{"compound": "LuSi", "space_group": "Cmcm", "method": "DFT (PBE)", "formation energy from the elements [eV atom⁻¹]": -0.79}
{"compound": "InScP₂S₆", "space_group": "P2₁", "method": "HSE06+D3", "formation energy from the elements [eV atom⁻¹]": -0.78}
{"compound": "InAlS3", "space_group": "Cmc21", "method": "r²SCAN+rVV10", "formation energy from the elements [eV atom⁻¹]": -1.01}
{"compound": "CaZrTe", "space_group": "I4/mmm", "system": "no spin", "method": "r²SCAN+rVV10", "formation energy from the elements [eV atom⁻¹]": -0.91}
{"compound": "InScF₆", "space_group": "R-3", "method": "r²SCAN+rVV10", "formation energy from the elements [eV atom⁻¹]": -3.55}
{"compound": "Cu₅CsSe₃", "space_group": "Pmma", "method": "r2SCAN meta-GGA", "formation energy from the elements [eV atom⁻¹]": -0.42}
{"compound": "VAs₂ (vanadium diarsenide)", "space_group": "C2/m", "method": "r2SCAN meta-GGA", "formation energy from the elements [eV atom⁻¹]": -0.43}
{"compound": "pyrochlore thulium stannate", "method": "r2SCAN meta-GGA", "formation energy from the elements [eV atom⁻¹]": -2.88}
{"compound": "Be3BN3", "space_group": "P63", "method": "r²SCAN+rVV10", "formation energy from the elements [eV atom⁻¹]": -1.10}
{"compound": "PtLaGe", "space_group": "Pnma", "system": "no spin", "method": "r2SCAN meta-GGA", "formation energy from the elements [eV atom⁻¹]": -1.14}
{"compound": "Ba₂TeI₃", "space_group": "P-1", "method": "r²SCAN+rVV10", "formation energy from the elements [eV atom⁻¹]": -1.91}
{"compound": "MgNaSbO₄", "space_group": "Pc", "method": "r2SCAN meta-GGA", "formation energy from the elements [eV atom⁻¹]": -2.07}
{"compound": "GaTlO₂", "space_group": "R32", "method": "r²SCAN+rVV10", "formation energy from the elements [eV atom⁻¹]": -1.61}
{"compound": "AlScMgO₄", "space_group": "P2/m", "method": "r²SCAN+rVV10", "formation energy from the elements [eV atom⁻¹]": -3.44}
{"compound": "Ga₅CuTi₂", "space_group": "P4/mmm", "method": "r2SCAN meta-GGA", "formation energy from the elements [eV atom⁻¹]": -0.41}
{"compound": "ZrAlTe", "space_group": "P4/nmm", "method": "r²SCAN+rVV10", "formation energy from the elements [eV atom⁻¹]": -0.70}
{"compound": "Cs₂WO₄ (cesium tungstate)", "space_group": "Pnma", "method": "r2SCAN meta-GGA", "formation energy from the elements [eV atom⁻¹]": -2.38}
{"compound": "LiCaF3", "space_group": "R3c", "method": "r2SCAN meta-GGA", "formation energy from the elements [eV atom⁻¹]": -3.74}
{"compound": "SnThF₆", "space_group": "P2₁", "method": "r²SCAN+rVV10", "formation energy from the elements [eV atom⁻¹]": -3.70}
{"compound": "InBiF₈", "space_group": "P6₂22", "method": "r²SCAN+rVV10", "formation energy from the elements [eV atom⁻¹]": -2.27}
{"compound": "Cu₄Er₃Ge₄", "space_group": "Immm", "method": "r2SCAN meta-GGA", "formation energy from the elements [eV atom⁻¹]": -0.69}
{"compound": "Ba₆Sb₄O₉", "space_group": "P3m1", "method": "r2SCAN meta-GGA", "formation energy from the elements [eV atom⁻¹]": -2.19}
{"compound": "Th₃HgCa₂N₄", "space_group": "R-3m", "method": "r2SCAN meta-GGA", "formation energy from the elements [eV atom⁻¹]": -1.39}
{"compound": "CdBe2SiSe5", "space_group": "P1", "method": "r2SCAN meta-GGA", "formation energy from the elements [eV atom⁻¹]": -0.69}
{"compound": "TaMg₂Ag₃O₆", "space_group": "P6₃22", "method": "r2SCAN meta-GGA", "formation energy from the elements [eV atom⁻¹]": -2.02}
{"compound": "BiB3O6", "space_group": "R-3", "method": "r2SCAN meta-GGA", "formation energy from the elements [eV atom⁻¹]": -2.26}
{"compound": "Co₄Y₃Ge₂Si₂", "space_group": "I4/mmm", "method": "r2SCAN meta-GGA", "formation energy from the elements [eV atom⁻¹]": -0.68}
{"compound": "NiSi₃As", "space_group": "P-3m1", "method": "r2SCAN meta-GGA", "formation energy from the elements [eV atom⁻¹]": -0.24}
{"compound": "nordenskiöldine (CaSnB₂O₆)", "method": "DFT (PBEsol)", "formation energy from the elements [eV atom⁻¹]": -2.48}
{"compound": "LiBiO2", "space_group": "P4/nmm", "method": "HSE06+D3", "formation energy from the elements [eV atom⁻¹]": -1.48}
{"compound": "Hf₂ScLiGe₂", "space_group": "P-4m2", "method": "DFT (PBE)", "formation energy from the elements [eV atom⁻¹]": -0.54}
{"compound": "Pr₂OSe₂", "space_group": "P2₁/c", "method": "HSE06 hybrid DFT", "formation energy from the elements [eV atom⁻¹]": -2.64}